Computed values

compound	symmetry	system	theory	remark	reciprocal of the direction-averaged inverse hole effective mass [mₑ]
AlGa3As4	Pmm2	biaxially strained by -1% in the (100) plane	MS2	-	0.171
SnZnO3	R3c	biaxially strained by -2.4% in the (0001) plane	PW91	-	1.781
ZrHfSe4	P21/m	[100] axis strained uniaxially by -3%	PBEsol	-	0.270
MgKCO3F	P-6m2	-	PBE	doubtful	1.753